Relaxed structures from a DFT study of Sc(MeCp)3 adsorbed on Al/Sc-terminated Al3Sc(111) precovered with 2.5 CH3CH(CH2)CH3 per nm²

They can include metastable forms and reference structures, such as a clean host or a free molecule. Learned potentials proposed many of the starting structures, and made any amorphous part.

A slab (Al84C38H66Sc29), relaxed in rev-vdW-DF2 with the first 56 atoms held:
217
Lattice="15.3199 0 0 -7.66 13.2674 0 0 0 30" pbc="T T F"
Sc 0 0 6
Al 7.66 0 6
Al 2.736 0.948 6
Al 10.396 0.948 6
Sc 5.471 1.895 6
Al 13.131 1.895 6
Al 0.547 2.843 6
Al 8.207 2.843 6
Al 3.283 3.791 6
Sc 10.943 3.791 6
Al -1.641 4.738 6
Al 6.019 4.738 6
Sc 1.094 5.686 6
Al 8.754 5.686 6
Al -3.83 6.634 6
Al 3.83 6.634 6
Al -1.094 7.581 6
Sc 6.566 7.581 6
Al 1.641 8.529 6
Al 9.301 8.529 6
Sc -3.283 9.477 6
Al 4.377 9.477 6
Al -0.547 10.424 6
Al 7.113 10.424 6
Al -5.471 11.372 6
Sc 2.189 11.372 6
Al -2.736 12.32 6
Al 4.924 12.32 6
Al 6.019 0.316 8.364
Al 13.678 0.316 8.364
Al 1.094 1.264 8.364
Sc 8.754 1.264 8.364
Al 3.83 2.211 8.364
Al 11.49 2.211 8.364
Sc -1.094 3.159 8.364
Al 6.566 3.159 8.364
Al 1.641 4.107 8.364
Al 9.301 4.107 8.364
Sc 4.377 5.054 8.364
Al 12.037 5.054 8.364
Al -0.547 6.002 8.364
Al 7.113 6.002 8.364
Al 2.189 6.95 8.364
Sc 9.848 6.95 8.364
Al -2.736 7.897 8.364
Al 4.924 7.897 8.364
Sc 0 8.845 8.364
Al 7.66 8.845 8.364
Al -4.924 9.793 8.364
Al 2.736 9.793 8.364
Al -2.189 10.74 8.364
Sc 5.471 10.74 8.364
Al 0.547 11.688 8.364
Al 8.207 11.688 8.364
Sc -4.377 12.636 8.364
Al 3.283 12.636 8.364
Sc 2.192 2.55 10.679
Al 10.391 5.336 10.73
Al 2.741 5.387 10.731
Al 0.525 7.266 10.712
Al 8.216 7.267 10.73
Sc 3.257 8.253 10.745
Al -1.648 9.18 10.742
Al 6.016 9.179 10.744
Sc 8.755 10.103 10.679
Al -3.858 11.04 10.738
Al 1.624 12.92 10.726
Al 4.323 0.588 10.809
Sc 12.005 0.65 10.762
Al -0.53 1.546 10.788
Al 7.102 1.606 10.763
Al 9.785 2.473 10.823
Al 4.898 3.47 10.76
Al 12.604 3.482 10.751
Al -0.043 4.374 10.761
Sc 7.629 4.454 10.77
Sc -2.195 6.328 10.79
Al 5.422 6.288 10.788
Al -4.413 8.146 10.801
Al 1.036 10.068 10.812
Al 3.863 11.079 10.76
Sc -1.133 12.042 10.764
Al -6.065 12.958 10.829
Al 6.565 12.007 10.872
Al 13.26 1.928 13.034
Sc 1.103 5.659 13.018
Al 7.831 0.022 13.095
Al 2.704 0.949 13.074
Sc 5.464 1.806 13.131
Al 0.563 2.869 13.139
Sc 10.965 3.699 13.101
Al 8.923 5.707 13.101
Al 3.74 6.611 13.081
Sc 6.581 7.482 13.073
Al -0.933 7.621 13.106
Al 9.225 8.517 13.119
Sc -3.283 9.373 13.1
Al 4.528 9.493 13.085
Al -0.632 10.417 13.127
Al -5.38 11.341 13.107
Sc 2.216 11.279 13.112
Al 8.108 2.844 13.175
Al 3.328 3.782 13.208
Al 7.121 10.346 13.166
Al 4.894 12.257 13.189
Al -1.633 4.676 13.253
Al 10.443 0.868 13.418
Al 5.991 4.68 13.408
Al 11.529 6.547 13.394
Al 1.648 8.472 13.383
Al -2.748 12.243 13.42
Sc 7.692 13.199 13.768
C 6.148 5.914 15.145
H 6.223 7.036 15.122
C 5.172 0.048 15.237
H 5.248 1.171 15.232
C 10.74 2.006 15.188
H 10.703 3.129 15.163
C -3.608 7.696 15.175
H -3.223 8.751 15.187
C 1.943 9.56 15.175
H 2.133 10.666 15.203
H 11.765 1.792 15.541
H 5.123 5.775 15.543
H 3.853 8.569 15.512
H 10.676 7.783 15.552
H 0.939 9.475 15.635
H 8.062 5.035 15.712
H -1.906 6.454 15.728
H -3.493 13.151 15.676
H -0.179 2.117 15.789
H 1.903 3.313 15.809
H -0.441 12.821 15.762
H 2.12 0.631 15.938
H 8.726 1.683 15.925
H 8.952 10.065 15.899
H -1.748 10.684 15.851
C 14.114 0.125 15.967
H 13.059 0.382 15.985
C -0.113 1.047 16.002
C 6.977 12.079 16.015
H 2.256 12.737 15.994
C 1.103 0.255 16.068
H 11.273 5.165 16.092
H 2.019 6.949 16.069
C 2.984 8.907 16.117
H -4.99 11.172 16.102
H 6.388 11.164 16.069
C -6.928 12.141 16.1
C 7.151 5.423 16.215
C -2.773 6.928 16.232
C 9.76 1.623 16.322
H 6.21 3.469 16.345
C -1.437 12.81 16.251
C -6.03 10.983 16.407
H -0.501 4.465 16.54
H 8.084 7.367 16.554
H 3.986 10.771 16.643
C -1.724 11.381 16.703
C 10.011 0.199 16.813
C 2.4 7.673 16.808
C 2.014 3.284 16.895
C 11.698 5.827 16.864
H -1.507 8.588 16.869
C 6.529 4.282 17.018
C 7.588 6.569 17.133
C 3.52 9.907 17.146
H 11.031 0.102 17.227
H 6.535 1.492 17.208
H 3.85 2.037 17.166
H 9.644 3.635 17.177
H -2.703 11.323 17.215
C -2.22 7.871 17.305
H 0.24 5.829 17.387
H 10.856 6.266 17.427
H 3.159 7.16 17.421
H -0.955 11.028 17.409
C 6.292 0.455 17.481
C 9.878 2.607 17.492
C -0.04 4.769 17.495
H 1.564 7.963 17.469
H -6.031 10.776 17.494
C 3.039 2.614 17.61
H 5.635 4.634 17.562
H 12.286 5.206 17.557
H 6.713 7.011 17.642
H 1.642 13.184 17.607
C 1.159 3.934 17.827
H 7.237 3.868 17.752
H -3.036 8.446 17.776
H 4.276 9.439 17.799
H 2.705 10.288 17.784
H 10.906 2.604 17.895
H 8.291 6.218 17.906
H 5.322 0.458 18.01
H -1.699 7.312 18.099
H 7.053 0.102 18.196
Sc 0.917 1.508 18.236
H 9.193 2.334 18.312
H -0.807 4.713 18.284
H 7.52 11.825 18.604
H 13.312 0.484 18.746
C 2.822 2.835 18.994
C 1.665 3.655 19.125
C 7.591 12.731 19.2
C 14.263 0.479 19.276
H -4.946 11.928 19.341
H 3.445 2.467 19.807
C -6.641 13.092 20.046
H 1.235 4.012 20.059
C -0.582 1.483 20.16
C -5.389 12.298 20.28
H -1.105 2.397 20.435
C 0.69 1.069 20.642
H -4.627 12.898 20.798
H -5.596 11.413 20.904
H 1.321 1.619 21.336

A slab (Al84C38H66Sc29), relaxed in rev-vdW-DF2 with the first 56 atoms held:
217
Lattice="15.3199 0 0 -7.66 13.2674 0 0 0 30" pbc="T T F"
Sc 0 0 6
Al 7.66 0 6
Al 2.736 0.948 6
Al 10.396 0.948 6
Sc 5.471 1.895 6
Al 13.131 1.895 6
Al 0.547 2.843 6
Al 8.207 2.843 6
Al 3.283 3.791 6
Sc 10.943 3.791 6
Al -1.641 4.738 6
Al 6.019 4.738 6
Sc 1.094 5.686 6
Al 8.754 5.686 6
Al -3.83 6.634 6
Al 3.83 6.634 6
Al -1.094 7.581 6
Sc 6.566 7.581 6
Al 1.641 8.529 6
Al 9.301 8.529 6
Sc -3.283 9.477 6
Al 4.377 9.477 6
Al -0.547 10.424 6
Al 7.113 10.424 6
Al -5.471 11.372 6
Sc 2.189 11.372 6
Al -2.736 12.32 6
Al 4.924 12.32 6
Al 6.019 0.316 8.364
Al 13.678 0.316 8.364
Al 1.094 1.264 8.364
Sc 8.754 1.264 8.364
Al 3.83 2.211 8.364
Al 11.49 2.211 8.364
Sc -1.094 3.159 8.364
Al 6.566 3.159 8.364
Al 1.641 4.107 8.364
Al 9.301 4.107 8.364
Sc 4.377 5.054 8.364
Al 12.037 5.054 8.364
Al -0.547 6.002 8.364
Al 7.113 6.002 8.364
Al 2.189 6.95 8.364
Sc 9.848 6.95 8.364
Al -2.736 7.897 8.364
Al 4.924 7.897 8.364
Sc 0 8.845 8.364
Al 7.66 8.845 8.364
Al -4.924 9.793 8.364
Al 2.736 9.793 8.364
Al -2.189 10.74 8.364
Sc 5.471 10.74 8.364
Al 0.547 11.688 8.364
Al 8.207 11.688 8.364
Sc -4.377 12.636 8.364
Al 3.283 12.636 8.364
Al -0.531 1.592 10.741
Al 7.123 1.573 10.741
Al 4.927 3.475 10.729
Sc 7.66 4.418 10.674
Al 2.734 5.353 10.707
Sc -2.162 6.326 10.665
Al 0.563 7.284 10.744
Al -3.809 11.049 10.746
Al 3.81 11.045 10.735
Sc -1.061 11.979 10.747
Al -6.037 12.936 10.734
Al 4.335 0.569 10.81
Sc 12.053 0.616 10.777
Sc 2.207 2.514 10.788
Al 12.553 3.49 10.775
Al -0.03 4.377 10.752
Al 10.405 5.321 10.811
Al 5.43 6.269 10.815
Al 8.203 7.23 10.76
Al -4.415 8.157 10.793
Sc 3.321 8.203 10.766
Al -1.644 9.136 10.753
Al 6.044 9.162 10.763
Al 1.062 10.058 10.809
Sc 8.791 10.083 10.772
Al 6.522 11.942 10.821
Al 1.652 12.981 10.757
Al 9.851 2.523 10.851
Al 13.182 2.039 13.004
Sc 1.072 5.698 13.02
Al 11.498 6.591 13.031
Sc 15.235 0.015 13.1
Al 7.623 0.138 13.084
Sc 5.375 1.893 13.079
Al 8.14 2.827 13.114
Al 3.312 3.963 13.093
Al -1.599 4.764 13.083
Sc 6.469 7.568 13.133
Al 1.625 8.469 13.14
Sc -3.382 9.454 13.104
Al 4.371 9.668 13.12
Sc 2.085 11.379 13.111
Al -5.479 11.547 13.107
Al -2.73 12.219 13.132
Al 10.303 0.91 13.191
Al 6.048 4.657 13.15
Al 8.709 5.747 13.156
Al -1.123 7.62 13.226
Al 7.116 10.344 13.175
Al 0.507 2.848 13.262
Al 2.661 0.981 13.42
Al 3.759 6.653 13.371
Al 9.226 8.484 13.393
Al -0.623 10.393 13.391
Al 4.837 12.374 13.432
Sc 10.901 3.791 13.732
H 4.919 1.597 15.145
C 3.834 1.301 15.168
C 4.793 6.993 15.183
H 5.776 7.536 15.224
C -5.009 8.861 15.178
H -3.984 9.318 15.18
C 0.384 10.983 15.168
H 1.493 11.165 15.186
C 5.891 12.937 15.185
H 6.973 13.246 15.164
H 13.046 0.599 15.514
H -0.053 11.956 15.468
H 3.892 0.268 15.561
H 5.026 5.978 15.555
H 10.492 7.845 15.574
H 13.107 3.184 15.742
H -0.7 5.075 15.714
H -3.229 5.733 15.722
H 8.867 10.409 15.691
H 2.63 3.03 15.753
H 2.126 6.449 15.841
H 3.442 8.593 15.767
C 12.07 3.468 15.933
C 11.533 4.817 15.925
H 0.246 8.947 15.931
H 5.97 10.894 15.916
H 8.253 1.78 16.04
C 10.954 2.575 16
C 10.11 4.703 16.006
H -2.043 9.944 16.046
H 11.012 1.491 16.085
C 9.757 3.332 16.082
H 7.598 3.436 16.067
H 9.412 5.537 16.088
C 3.168 2.193 16.246
C 3.89 7.69 16.23
C 9.484 9.653 16.22
H 3.609 11.749 16.173
H 7.901 8.148 16.263
C 0.122 9.979 16.318
C 5.781 11.906 16.331
H 1.339 1.007 16.391
C 8.409 2.793 16.444
H 4.924 3.437 16.603
C 2.756 6.771 16.689
H -4.291 11.127 16.677
C -0.702 5.256 16.791
C -1.305 10.136 16.84
H -1.605 7.294 16.933
C 4.381 11.922 16.94
C 2.15 1.375 17.041
C 8.539 8.71 16.965
H 7.852 12.109 16.998
H 5.491 8.868 17.14
H 2.155 10.006 17.116
C 4.218 2.811 17.175
H 3.162 5.862 17.165
C -4.934 10.404 17.204
H -1.473 11.166 17.202
C -1.183 6.424 17.436
H 2.101 7.276 17.416
C 4.718 8.144 17.439
C 6.834 12.177 17.41
H 4.176 12.903 17.407
H 2.636 0.498 17.503
H 8.305 2.735 17.543
C 1.124 10.171 17.461
H 0.196 3.382 17.607
H 9.118 7.977 17.556
H 4.798 2.022 17.685
H 7.883 9.26 17.658
H -1.506 9.45 17.677
H -4.279 9.7 17.745
H 4.273 11.152 17.718
C -0.227 4.369 17.787
H 6.71 13.193 17.824
H 1.703 1.97 17.854
H 3.748 3.443 17.946
H 5.224 7.28 17.904
H 1.062 11.196 17.865
H -5.529 10.956 17.951
Sc 12.669 4.568 18.145
H 4.08 8.615 18.205
H 6.751 11.459 18.244
H 0.925 9.467 18.286
H 10.568 2.258 18.61
H 9.575 4.769 18.697
C -0.995 6.278 18.839
C -0.403 4.998 19.047
C 10.979 3.091 19.175
C 10.457 4.409 19.221
H 12.922 1.099 19.435
H -2.125 7.949 19.625
C -1.259 7.321 19.883
C 12.134 3.029 20.005
H -0.112 4.585 20.011
H -0.392 7.995 19.984
C 11.292 5.176 20.075
C 12.965 1.81 20.273
H 11.162 6.228 20.323
H 14.021 2.063 20.451
C 12.312 4.321 20.568
H -1.442 6.876 20.871
H 12.603 1.277 21.167
H -2.217 4.604 21.257

A slab (Al84C38H66Sc29), relaxed in rev-vdW-DF2 with the first 56 atoms held:
217
Lattice="15.3199 0 0 -7.66 13.2674 0 0 0 30" pbc="T T F"
Sc 0 0 6
Al 7.66 0 6
Al 2.736 0.948 6
Al 10.396 0.948 6
Sc 5.471 1.895 6
Al 13.131 1.895 6
Al 0.547 2.843 6
Al 8.207 2.843 6
Al 3.283 3.791 6
Sc 10.943 3.791 6
Al -1.641 4.738 6
Al 6.019 4.738 6
Sc 1.094 5.686 6
Al 8.754 5.686 6
Al -3.83 6.634 6
Al 3.83 6.634 6
Al -1.094 7.581 6
Sc 6.566 7.581 6
Al 1.641 8.529 6
Al 9.301 8.529 6
Sc -3.283 9.477 6
Al 4.377 9.477 6
Al -0.547 10.424 6
Al 7.113 10.424 6
Al -5.471 11.372 6
Sc 2.189 11.372 6
Al -2.736 12.32 6
Al 4.924 12.32 6
Al 6.019 0.316 8.364
Al 13.678 0.316 8.364
Al 1.094 1.264 8.364
Sc 8.754 1.264 8.364
Al 3.83 2.211 8.364
Al 11.49 2.211 8.364
Sc -1.094 3.159 8.364
Al 6.566 3.159 8.364
Al 1.641 4.107 8.364
Al 9.301 4.107 8.364
Sc 4.377 5.054 8.364
Al 12.037 5.054 8.364
Al -0.547 6.002 8.364
Al 7.113 6.002 8.364
Al 2.189 6.95 8.364
Sc 9.848 6.95 8.364
Al -2.736 7.897 8.364
Al 4.924 7.897 8.364
Sc 0 8.845 8.364
Al 7.66 8.845 8.364
Al -4.924 9.793 8.364
Al 2.736 9.793 8.364
Al -2.189 10.74 8.364
Sc 5.471 10.74 8.364
Al 0.547 11.688 8.364
Al 8.207 11.688 8.364
Sc -4.377 12.636 8.364
Al 3.283 12.636 8.364
Sc 2.192 2.549 10.68
Al 10.391 5.335 10.73
Al 2.741 5.386 10.732
Al 0.526 7.265 10.712
Al 8.216 7.266 10.731
Sc 3.257 8.252 10.745
Al -1.647 9.179 10.741
Al 6.016 9.178 10.745
Sc 8.756 10.102 10.679
Al -3.857 11.039 10.736
Al 1.625 12.919 10.726
Al 4.323 0.588 10.809
Sc 12.006 0.649 10.762
Al -0.529 1.546 10.788
Al 7.102 1.606 10.764
Al 9.786 2.473 10.823
Al 4.898 3.47 10.761
Al 12.604 3.481 10.752
Al -0.043 4.372 10.762
Sc 7.629 4.453 10.77
Sc -2.195 6.327 10.789
Al 5.422 6.287 10.788
Al -4.413 8.145 10.8
Al 1.036 10.067 10.812
Al 3.863 11.078 10.761
Sc -1.133 12.042 10.764
Al -6.064 12.958 10.829
Al 6.566 12.006 10.871
Al 13.262 1.925 13.035
Sc 1.103 5.657 13.019
Al 7.832 0.021 13.095
Al 2.705 0.947 13.075
Sc 5.465 1.804 13.132
Al 0.565 2.866 13.145
Sc 10.966 3.697 13.102
Al 8.923 5.704 13.102
Al 3.739 6.61 13.081
Sc 6.581 7.48 13.074
Al -0.933 7.62 13.104
Al 9.225 8.515 13.119
Sc -3.282 9.371 13.098
Al 4.527 9.49 13.087
Al -0.633 10.416 13.126
Al -5.377 11.34 13.102
Sc 2.216 11.277 13.112
Al 8.109 2.843 13.176
Al 3.326 3.78 13.212
Al 7.12 10.342 13.163
Al 4.895 12.255 13.188
Al -1.633 4.673 13.253
Al 10.446 0.866 13.417
Al 5.99 4.678 13.407
Al 11.529 6.545 13.393
Al 1.647 8.471 13.38
Al -2.747 12.242 13.421
Sc 7.694 13.192 13.765
C 6.148 5.907 15.146
H 6.246 7.028 15.127
C 5.178 0.045 15.239
H 5.263 1.167 15.235
C 10.749 1.996 15.188
H 10.725 3.12 15.167
C -3.604 7.694 15.173
H -3.212 8.746 15.185
C 1.938 9.557 15.174
H 2.143 10.659 15.204
H 11.773 1.771 15.541
H 5.121 5.784 15.542
H 3.831 8.533 15.512
H 10.681 7.786 15.551
H 0.931 9.482 15.629
H 8.048 4.997 15.711
H -1.911 6.437 15.724
H -3.487 13.157 15.679
H -0.208 2.091 15.801
H 1.905 3.297 15.85
H -0.439 12.797 15.758
H 2.115 0.642 15.936
H 8.733 1.671 15.918
H 9.003 10.061 15.89
H -1.777 10.677 15.854
C 14.117 0.081 15.967
H 13.058 0.321 15.986
C -0.125 1.021 16.006
C 7.002 12.044 16.007
H 2.275 12.73 15.997
C 1.105 0.249 16.066
H 11.254 5.17 16.094
H 1.968 6.947 16.07
C 2.967 8.887 16.117
H 6.427 11.119 16.06
H -4.953 11.188 16.075
C -6.904 12.128 16.091
C 7.142 5.394 16.216
C -2.773 6.92 16.229
C -1.433 12.798 16.25
C 9.765 1.616 16.319
H 6.169 3.454 16.33
C -5.987 10.985 16.391
H -0.522 4.434 16.561
H 8.1 7.323 16.571
H 4.002 10.734 16.639
C -1.733 11.372 16.706
C 10.017 0.194 16.816
C 2.361 7.665 16.809
C 1.999 3.26 16.938
C 11.689 5.826 16.864
H -1.493 8.569 16.861
C 6.502 4.256 17.009
C 7.593 6.527 17.143
C 3.522 9.88 17.143
H 11.033 0.104 17.24
H 6.57 1.476 17.202
H 3.837 2.021 17.228
H 9.636 3.63 17.167
H -2.705 11.327 17.231
C -2.209 7.859 17.299
H 0.22 5.795 17.409
H 10.855 6.273 17.431
H 3.111 7.138 17.422
H -0.958 11.01 17.402
C 6.31 0.445 17.478
C 9.874 2.604 17.487
C -0.066 4.737 17.518
H 1.53 7.969 17.469
H -5.971 10.781 17.478
H 5.615 4.618 17.557
H 12.274 5.198 17.553
H 1.642 13.177 17.603
C 3.015 2.588 17.663
H 7.205 3.825 17.738
H 6.724 6.975 17.656
H -3.02 8.44 17.773
H 4.27 9.4 17.797
H 2.714 10.276 17.781
H 10.901 2.608 17.892
C 1.127 3.899 17.861
H 8.291 6.16 17.914
H 5.342 0.463 18.008
H -1.69 7.296 18.092
H 7.067 0.082 18.192
Sc 0.893 1.462 18.251
H 9.188 2.331 18.306
H -0.837 4.687 18.303
H 7.608 11.738 18.602
H 13.324 0.321 18.718
C 2.776 2.797 19.045
C 1.613 3.61 19.164
C 7.635 12.646 19.198
C 14.266 0.353 19.261
H -4.905 11.903 19.387
H 3.386 2.423 19.865
H 1.167 3.959 20.094
C -6.624 13.047 20.06
C -0.632 1.372 20.155
C -5.348 12.3 20.314
H -1.195 2.263 20.424
C 0.648 1.007 20.654
H -4.599 12.941 20.799
H -5.524 11.437 20.978
H 1.246 1.581 21.359

A slab (Al84C38H66Sc29), relaxed in rev-vdW-DF2 with the first 56 atoms held:
217
Lattice="15.3199 0 0 -7.66 13.2674 0 0 0 30" pbc="T T F"
Sc 0 0 6
Al 7.66 0 6
Al 2.736 0.948 6
Al 10.396 0.948 6
Sc 5.471 1.895 6
Al 13.131 1.895 6
Al 0.547 2.843 6
Al 8.207 2.843 6
Al 3.283 3.791 6
Sc 10.943 3.791 6
Al -1.641 4.738 6
Al 6.019 4.738 6
Sc 1.094 5.686 6
Al 8.754 5.686 6
Al -3.83 6.634 6
Al 3.83 6.634 6
Al -1.094 7.581 6
Sc 6.566 7.581 6
Al 1.641 8.529 6
Al 9.301 8.529 6
Sc -3.283 9.477 6
Al 4.377 9.477 6
Al -0.547 10.424 6
Al 7.113 10.424 6
Al -5.471 11.372 6
Sc 2.189 11.372 6
Al -2.736 12.32 6
Al 4.924 12.32 6
Al 6.019 0.316 8.364
Al 13.678 0.316 8.364
Al 1.094 1.264 8.364
Sc 8.754 1.264 8.364
Al 3.83 2.211 8.364
Al 11.49 2.211 8.364
Sc -1.094 3.159 8.364
Al 6.566 3.159 8.364
Al 1.641 4.107 8.364
Al 9.301 4.107 8.364
Sc 4.377 5.054 8.364
Al 12.037 5.054 8.364
Al -0.547 6.002 8.364
Al 7.113 6.002 8.364
Al 2.189 6.95 8.364
Sc 9.848 6.95 8.364
Al -2.736 7.897 8.364
Al 4.924 7.897 8.364
Sc 0 8.845 8.364
Al 7.66 8.845 8.364
Al -4.924 9.793 8.364
Al 2.736 9.793 8.364
Al -2.189 10.74 8.364
Sc 5.471 10.74 8.364
Al 0.547 11.688 8.364
Al 8.207 11.688 8.364
Sc -4.377 12.636 8.364
Al 3.283 12.636 8.364
Sc 2.193 2.535 10.738
Al -0.01 4.409 10.744
Sc 7.622 4.445 10.749
Al 2.763 5.38 10.745
Al 10.411 5.351 10.739
Sc -2.157 6.355 10.719
Al 0.559 7.277 10.694
Sc 8.761 10.075 10.685
Sc -1.108 12.059 10.708
Al 1.65 12.938 10.714
Al 4.338 0.61 10.768
Sc 12.029 0.661 10.757
Al -0.511 1.54 10.8
Al 7.164 1.591 10.837
Al 9.823 2.542 10.766
Al 4.914 3.47 10.771
Al 12.644 3.481 10.807
Al 5.425 6.29 10.806
Al 8.254 7.249 10.756
Al -4.387 8.187 10.768
Sc 3.262 8.26 10.753
Al -1.613 9.18 10.794
Al 6.032 9.173 10.755
Al 1.068 10.112 10.79
Al -3.839 11.037 10.761
Al 3.89 11.078 10.762
Al 6.588 12.014 10.878
Al -6.016 12.932 10.861
Sc 1.108 5.697 13.02
Al 11.427 6.548 13.044
Al 10.229 0.873 13.065
Sc 5.506 1.833 13.133
Al 0.513 2.884 13.138
Al -1.57 4.814 13.107
Al 8.857 5.686 13.094
Al 3.743 6.643 13.116
Sc 6.592 7.496 13.095
Al 4.542 9.502 13.096
Al -0.558 10.504 13.054
Al -5.431 11.302 13.125
Sc 2.218 11.303 13.104
Al -2.852 12.224 13.07
Al 2.808 0.903 13.177
Al 13.16 1.963 13.2
Al 8.233 2.881 13.194
Sc 11.018 3.728 13.187
Al 3.331 3.797 13.243
Al -0.999 7.648 13.243
Al 9.317 8.456 13.225
Sc -3.224 9.36 13.203
Al 7.144 10.343 13.18
Al 4.909 12.304 13.187
Al 6.005 4.692 13.417
Al 1.624 8.515 13.382
Al -0.006 13.205 13.372
Sc -7.62 13.209 13.761
C 12.103 2.513 15.087
H 6.187 7.056 15.146
C -2.051 8.039 15.113
C 6.634 0.389 15.176
H 5.769 1.108 15.21
H 10.958 4.47 15.181
C 6.165 5.931 15.159
C 1.918 9.643 15.175
H 2.168 10.734 15.224
H 11.562 1.586 15.346
H -2.399 7.012 15.312
H -3.639 9.653 15.253
H -1.511 12.687 15.409
H 13.119 2.406 15.501
H 0.877 9.617 15.541
H 5.154 5.746 15.572
H -1.037 8.1 15.555
H 8.097 5.057 15.661
H 3.292 8.038 15.748
H -0.114 2.116 15.76
C 11.467 3.696 15.845
H 4.56 10.199 15.841
H 1.713 13.042 15.774
C 14.151 0.115 15.938
H 0.305 4.505 15.936
H -1.998 4.848 15.935
C -2.939 9.028 15.894
H 9.054 10.09 15.946
H 13.094 0.353 15.972
H 2.162 0.613 15.986
C -0.074 1.045 15.991
H 2.65 2.799 15.953
H -1.367 10.538 16.016
C 7.021 12.075 16.017
C 1.139 0.256 16.086
H 6.436 11.16 16.083
C -6.89 12.149 16.13
H 7.938 1.773 16.172
C 7.212 5.461 16.197
C 2.83 8.932 16.216
H -4.938 11.252 16.216
H 9.597 2.667 16.265
H 10.792 7.575 16.27
C 7.519 0.774 16.381
H 6.243 3.529 16.411
H 1.508 5.704 16.418
H 8.151 7.414 16.442
C -5.982 11.016 16.47
C 12.526 4.494 16.608
C 1.012 13.068 16.625
C 3.969 9.832 16.696
C -2.097 10.043 16.675
C 10.373 3.225 16.805
C 0.821 4.935 16.813
C -3.884 8.268 16.835
H 0.632 12.043 16.778
C 2.471 2.942 17.021
C 6.628 4.338 17.051
H 12.083 5.368 17.11
C 7.7 6.624 17.066
H 1.141 7.841 17.07
H -2.727 10.824 17.133
H 3.572 10.713 17.231
H 9.896 4.08 17.31
H 12.985 3.849 17.379
H 0.074 5.442 17.442
C 1.993 8.452 17.406
H -4.529 8.953 17.404
H 4.649 9.29 17.375
H 9.241 0.087 17.525
H 5.861 1.607 17.535
H -1.544 9.53 17.479
H 10.805 2.563 17.576
C 1.596 3.909 17.58
H 6.857 7.069 17.624
H -3.288 7.685 17.556
H -6.028 10.81 17.556
C 6.67 0.875 17.654
H 7.379 3.909 17.733
H 5.785 4.712 17.659
H 8.455 6.291 17.798
H -1.44 13.162 17.891
H 3.82 1.424 17.968
H 1.587 9.316 17.959
C 3.099 2.232 18.079
H 2.593 7.848 18.105
Sc 0.739 1.627 18.24
H 13.043 0.758 18.388
H 7.279 1.185 18.52
H 7.177 12.036 18.652
C 1.668 3.775 18.994
C 13.904 0.76 19.051
C 7.188 12.978 19.195
C 2.61 2.752 19.302
H 1.12 4.381 19.713
C -1.032 1.814 19.922
H -5.633 11.871 19.867
H -1.549 2.763 20.051
C 0.493 0.098 20.168
H 2.908 2.432 20.298
C 0.135 1.397 20.617
C -6.019 12.534 20.656
H -5.187 13.158 21.014
H 0.675 1.979 21.359
H -6.33 11.891 21.496
